{"formula": "Li₂CaPbBr₆", "sg": "R3", "xc": "HSE06", "calculated electronic band gap [eV]": 4.49}
{"formula": "Sc₄Rh₃Pt", "sg": "R3̄m", "xc": "r2SCAN", "average QTAIM charge of Sc [e]": 1.60, "average QTAIM charge of Rh [e]": -1.50, "average QTAIM charge of Pt [e]": -1.89}
{"formula": "Zr2Fe", "sg": "I4/mcm", "xc": "r2SCAN", "shear modulus [GPa]": 18.5, "elastic modulus (E) [GPa]": 52.3, "lateral contraction ratio ν": 0.41, "ρ [g cm⁻³]": 6.94, "bulk modulus of elasticity [GPa]": 101, "universal elastic anisotropy index": 0.51}
{"formula": "Na₂Cu₂TeO₆", "sg": "C2/m", "xc": "r2SCAN", "second-order elastic constant C46 [GPa]": 3.3}
{"formula": "Nb₃PN", "sg": "Cmcm", "xc": "r2SCAN", "450 nm reflectance [%]": 55, "550 nm reflectance [%]": 53, "633 nm reflectance [%]": 58, "650 nm reflectance [%]": 59}
{"formula": "CaMgSn2Se4", "sg": "P2/m", "xc": "r²SCAN+rVV10", "formation energy [eV per atom]": -1.10}
{"formula": "Sc₆Pd₅Ag", "sg": "Immm", "xc": "r2SCAN", "interband imaginary permittivity ε″ at 0.5 eV": 14, "interband imaginary permittivity ε″ at 0.75 eV": 7.5, "interband imaginary permittivity ε″ at 1 eV": 13, "interband imaginary permittivity ε″ at 1.25 eV": 10, "interband imaginary permittivity ε″ at 1.5 eV": 6.9, "interband imaginary permittivity ε″ at 2 eV": 5.0}
{"formula": "TlMnRuO₆", "sg": "P312", "xc": "r2SCAN", "net spin moment [μB/atom]": 0.00}